Computed values

optB88-vdW//rev-vdW-DF2 predicts that surface decomposition of Ru(C6H6)* to Ru* + C6H6* over Ru(10-11) (remark: this method puts whole depositions too far uphill) has a reaction energy (each species adsorbed separately) of -0.40 eV. r²SCAN predicts that an In atom (bonded to 5 O; 3.63 Å from the defect) at an O vacancy holding two H (charge 0; as two H on metals; the missing O was bonded to 3 In; nearest metals In at 1.9 Å, In at 2.1 Å, In at 2.1 Å, In at 3.7 Å and In at 3.7 Å) in amorphous In-Ga oxide (In:Ga = 3:1) (remark: such values missed their lab check, which had only other elements; a learned potential made the glass) has a quadrupole coupling C_Q of ¹¹⁵In of -280 MHz and a field-gradient asymmetry η of 0.15. r2SCAN+rVV10 on rev-vdW-DF2 geometries gives an ordered monolayer of the phosphonic acid C10H6F17O3P (R-PO(OH)2 → RPO3H* + H*, R = 1H,1H,2H,2H-perfluorodecyl, H* on a surface anion) on pristine m-WO3(001) (areal density 1.84 nm⁻², 1-molecule supercell) (remark: not checked against measurements; protons moved, so the layer isn't quite the equation's product) a reaction energy per molecule (from the uncoated surface and the gas, negative if favourable) of -2.93 eV. ωB97X-D3(BJ) gives gaseous i-C3F7OCH3⁺ (doublet, cation of: heptafluoroisopropyl methyl ether) a Hirshfeld spin population on the CH3 group of 0.11, a Hirshfeld spin population on the O atom of 0.43, a lowest Hirshfeld spin population on one C atom that bears no H of 0.08, a highest Hirshfeld spin population on one C atom that bears no H of 0.09, a lowest Hirshfeld spin population on one F atom of 0.02 and a highest Hirshfeld spin population on one F atom of 0.03. r2SCAN on r2SCAN+rVV10 geometries gives intact adsorbed H2O2 on bare, unpassivated (0001) surface of the α polymorph of Al2O3 (coverage 0.73 × 10¹⁴ cm⁻²) a shift of the vacuum level by the adsorbate (relative to the adsorbate-free surface) of 0.09 eV. HSE06 on r2SCAN geometries gives an O atom (bonded to 1 In, 1 Ga and 1 Zn at 1.83 to 2.07 Å) (the higher in coupling of 2 such) in amorphous phase of InGaZnO4 (270 K/ps quench) (quenched, defect-free, sample ID 1) (remark: such values missed their lab check; a learned potential made the glass; the sign means little, as η is near 1) a quadrupole coupling C_Q of ¹⁷O of 5.16 MHz. r2SCAN ΔSCF on r2SCAN+rVV10 geometries gives a C atom (bonded to O and 2 C, and to Rh of the surface; C-O 1.40 Å, C-C 1.44 to 1.50 Å, C-surface Rh 2.12 Å) of intact adsorbed acetylacetone (enol) on bare Rh(111) slab (coverage 1.01 × 10¹⁴ cm⁻²) (remark: not checked against measurements) a core-level C 1s binding-energy shift (relative to C bonded to O and 2 C in gaseous Hacac, 1.31, 1.38 and 1.49 Å from its heavy neighbours, after adding the adsorbate-free surface's work function) of -2.02 eV, an initial-state part of the C 1s shift (relative to C bonded to O and 2 C in gaseous Hacac, 1.31, 1.38 and 1.49 Å from its heavy neighbours, after adding the adsorbate-free surface's work function) of 1.04 eV and a final-state (screening) part of the C 1s shift (relative to C bonded to O and 2 C in gaseous Hacac, 1.31, 1.38 and 1.49 Å from its heavy neighbours, after adding the adsorbate-free surface's work function) of -3.06 eV. harmonic transition-state theory on optB88-vdW//rev-vdW-DF2 predicts that H atom transfer from adsorbed C2H2 to the Al-terminated Al3Ti(110) surface, leaving CHC* (remark: the same calculation in rev-vdW-DF2 missed its lab check on barriers) has a log10 of the forward rate constant in s⁻¹ (200 °C) of 4.0, a log10 of the forward rate constant in s⁻¹ (300 °C) of 5.7, a log10 of the forward rate constant in s⁻¹ (400 °C) of 6.9, a log10 of the backward rate constant in s⁻¹ (300 °C, per site at unit coverages) of 9.3 and a log10 of the reaction probability per collision from the gas (300 °C) of 0.0.